Computed values

1. Y3Ni2Zn (P4/mmm): r²SCAN width of hyperbolic range 0.00 eV, mean interband ε2 from 800 to 2500 nm 31
2. AlGdZn (#194): r²SCAN wavelength (dip in reflectance) 440 nm, reflectance (dip in reflectance) 40 %
3. CsK2TlCl4 (P2/m): r2SCAN+rVV10 mean electron mass 0.76 electron masses
4. CuH₅MgNa₂ (#36): r²SCAN energy of formation -0.21 eV per atom